DFT results

r2SCAN+rVV10 predicts that the reaction Hf* + 4 F* + 2 CH3OH(g) → Hf vacancy + HfF2(OCH3)2(g) + 2 HF(g) at a top Hf atom (originally bonded to 6 F) on HfF<sub>4</sub>(100) slab (1.52 nm² surface cell) (remark: this method missed its lab check on which materials etch) has an overall reaction energy per atom removed of 4.45 eV.
rev-vdW-DF2 on r2SCAN+rVV10 geometries predicts that the reaction Si-Si + H2O → Si-OH + H-Si of one molecule with one Si-Si bond in amorphous Si<sub>40</sub>C<sub>44</sub>H<sub>60</sub> (SiC:H, [H] = 42 at.%) (at one 2.49 Å bond picked for a low product, with the attacked Si bonded to 1 H, 2 C and 1 Si, and the leaving Si to 3 C and 1 Si at angles of 98°, 107° and 135° to the bond) (remark: not checked against measurements; the glass is a bond-switching model) has an energy of the molecule beside the bond before it reacts (relative to the free gas and the empty glass) of -0.16 eV.